DFT results

DFT (r2SCAN) predicts that hexagonal V2SiC (space group P6_3/mmc) has a plasma energy ħω_p (r2SCAN) of 3.47 eV, a 300 K resistivity of 8-nm-wide square nanowires calculated with the r²SCAN functional of 41.7 uOhm cm, a phonon-limited resistivity at 77 K from the Ziman formula (r2SCAN) of 1.51 uOhm cm, a Drude mean free time of electrons at 300 K from the r2SCAN functional of 18.3 fs, a relative temperature coefficient of the electron-phonon resistivity, d(ln ρ)/dT, at 300 K of 0.466 % per K and a ratio of the largest to the smallest principal resistivity calculated with r2SCAN of 1.10.